We ran r2SCAN+rVV10 on a top Sn atom (originally bonded to 6 F) carrying 2 CF3COO (the surface has 2 F fewer) on SnF4(001) (1.65 nm² cell) (remark: a state may be metastable) and found that its q_Bader(Sn) is 2.68 e, its sum of the Bader charges of the ligands is -1.17 e, its Sn atom outward displacement is 1.12 Å, its smallest bond length linking the tin atom to the surface is 2.11 Å and its number of bonds anchoring the tin atom to the surface that remain is 4.